First-principles data

[HSE12] AgCr₂Cu (P4/mmm) (remark: doubtful: it relaxed to a cell whose proportions differ from the given one's by over 8%): net magnetic moment = 0.00 μB per atom
[MVS] YWAs3 (P21/m), -1% biaxial strain in the (001) plane: onset of strong absorption (10 per μm) = 0.691 eV, reflectance at 589 nm = 38.97 %, refractive index at 589 nm = 2.693, extinction coefficient at 589 nm = 2.003, refractive index at 193 nm = 1.637, extinction coefficient at 193 nm = 1.613
[PBEsol+DMFT] FeGe₂O₆Zn (R3): largest lasting moment of a d shell in the paramagnet = 3.860 μB, largest instantaneous moment of a d shell = 3.879 μB
[MACE-MPA-0 (machine-learned potential)] Si4Se5S (C2/m) (remark: doubtful: it relaxed to a cell whose proportions differ from the given one's by over 8%): formation energy = -0.15 eV per atom